Computed values

crystal  symmetry  case  functional  result
Ti4Al2CN  P-3m1  (11-20) face, d_slab = 4.5 Å  PBE  vacuum work function 3.73 eV
HfMo  Cmmm  -  PBEsol  density of states N(E) averaged over approximately EF ± 0.2 eV 1.072 states/eV per atom; average Fermi velocity 5.299 10⁵ m/s
rock-salt TiN  -  (001) face, d_slab = 10.5 Å  PBEsol  E_surf 1.51 J m⁻²
Mg2Cu2SnSb  Pmn21  (100) face, d_slab = 4.3 Å  PBEsol  E_surf 0.90 J m⁻²